Calculated properties

r2SCAN-L run on HfPt₈ (I4/mmm) finished: cell volume per atom = 16.0 Å3/atom
DFT (r2SCAN) run on Ta2Nb5 (I4/mmm), -2% biaxial strain in the (001) plane finished: cell volume per atom = 17.7 Å3/atom
rVV10 run on AsSeF (P2₁) finished: cell volume per atom = 21.0 Å3/atom
PET-OMat-S (machine-learned potential) run on ordered Ba₀.₅Ca₀.₅SrZnBi₂ (Cm) finished: cell volume per atom = 34.9 Å3/atom
DFT-PBEsol run on CaHfN₂ (Imma), P1̄ configuration finished: cell volume per atom = 12.6 Å3/atom
DFT-PBEsol run on CSi₅ (P2/c) finished: cell volume per atom = 16.2 Å3/atom
rev-vdW-DF2 run on NbPtS₂TeSe (P1) finished: cell volume per atom = 21.7 Å3/atom
rev-vdW-DF2 run on AlB₅N₃P₃ (Amm2) finished: cell volume per atom = 12.2 Å3/atom